Computed values

r²SCAN gives substitutional W on the Cu site at the coincidence-site interface of Al-terminated θ-CuAl2(001) and Ta-terminated WC-structured TaN(0001) (one solute atom per 1.08 nm², matched at 3:15 surface cells, rotated by 15°, TaN strained by 0.1% and -3.7%) (remark: not checked against measurements; an idealized interface, with no sites tried inside the TaN; may depend strongly on the coverage; the host has moments that may be an artifact; the conductor would break within itself first; the fracture surfaces are metastable) a free surface segregation energy, bulk CuAl2 substitutional site → CuAl2 fracture surface (negative when surface-bound) of -2.00 eV.